Simulation summary

formula & space group & theory & remark & result \\
\hline
RhCoMnTa & I-4m2 & PET-OMat-S (machine-learned potential) & doubtful: it relaxed to a cell whose proportions differ from the given one's by over 8% & Debye characteristic temperature from elastic data 305.9 K \\
Ga2NiFe4 & R-3m & GGA-PBEsol & - & density of electronic states g(E) within roughly 0.2 eV on either side of the Fermi level 0.457 states/eV per atom; spin polarization near the Fermi level 12.56 %; largest atomic spin magnetic moment 2.179 Bohr magnetons \\